Calculated properties

compound	case	functional	remark	mean polar displacement of Sn along a [Å]	mean polar displacement of Sn along b [Å]	mean polar displacement of Sn along c [Å]	ionic polarization from formal charges [μC/cm²]
Ruddlesden-Popper-type Sr3Sn2O7	stress-free, space group Cmc21, the ideal Ruddlesden-Popper cell's axes a ≤ b	r2SCAN+rVV10	not checked against measurements	0.004	0.004	0.000	2.4